Computed values

Task: estimate the LAK with a full core hole on r2SCAN geometries result for an O atom (of a hydroxyl; neighbours Ga at 1.93 Å (which has 4 O), Ga at 1.95 Å (5 O); H at 0.978 Å; 0.98 Å from the defect) at interstitial H (charge +1; as a hydroxyl; nearest metals Ga at 2.4 Å, Ga at 2.5 Å, Zn at 2.7 Å, Ga at 3.0 Å and Ga at 3.1 Å) in amorphous InGaZnO4 (1 eV broadening, energy scale calibrated to ZnO's measured peak) (remark: such values missed their lab check; a learned potential made the glass).
Answer: E_onset (O K-edge, σ = 0.25 Mb) 534.47 eV, spectral centroid Ec of the oxygen K-edge absorption in the range 528 to 548 eV 539.14 eV, O K-edge XAS peak position (1st of 2 peaks) 536.9 eV and position of the 2nd of 2 oxygen K-edge absorption peaks 538.6 eV